[LAK on r²SCAN geometries] amorphous InGaZnO4 (cooled at 270 K/ps), In atom (neighbours O at 2.02, 2.03, 2.08, 2.29 and 2.44 Å; nearest metal In at 3.17 Å; 4.91 Å from the defect) at an O vacancy (charge +1; the missing O was bonded to 2 In, 1 Ga and 1 Zn; nearest metals In at 1.9 Å, Zn at 2.3 Å, In at 2.8 Å, Ga at 3.3 Å and Ga at 3.4 Å) (remark: a learned potential made the glass; it may ionize in a larger cell; this form is never the stable one in HSE06): s-projected atomic spin population (PAW sphere) = 0.004 electrons, p-orbital spin population in the atom's PAW sphere = 0.001 electrons, d-projected spin population within the atomic PAW sphere = 0.000 electrons
[HSE06] α-quartz SiO₂, C-Ge pair (C_Si–Ge_Si), charge +1, spin 1/2, about C1 symmetry, nucleus: O with 1 Si at 1.66 Å, with the most spin: ¹⁷O A_iso = -38.9 MHz, ¹⁷O anisotropic hfi parameter (A∥ − a)/2 = -135 MHz, ¹⁷O NQCC = -15.8 MHz, electric field gradient asymmetry parameter = 0.46, ∫(ρ↑ − ρ↓) dV over the atom's Voronoi cell = 0.929 electrons, s-projected spin magnetization within the atom's PAW sphere = 0.012 electrons